Within r2SCAN+rVV10//rev-vdW-DF2, the reaction cymene* + O* → cyclo[C(C(CH3)2)CHCHC(CH3)CHCH]* + OH* on Ru(10-11) (cymene: p-cymene) (remark: the same calculation in rev-vdW-DF2 missed its lab check; the barrier may be too low, as DFT didn't follow the whole path) is found to have a barrier height from the separately adsorbed reactants of 1.38 eV.
Within DFT-PBEsol, a 3-atom Bi cluster on bare α-Al2O3(0001) (lowest form found, unreacted with the surface) (remark: the same calculation in r2SCAN+rVV10 missed its lab check; the flat form isn't level) is found to have a per-atom dissociation energy of the supported cluster into isolated adatoms of 1.39 eV, a dissociation energy for loss of one atom as an isolated adatom of 1.97 eV and a per-atom atomization energy of the supported cluster, to free atoms and the bare surface of 2.39 eV.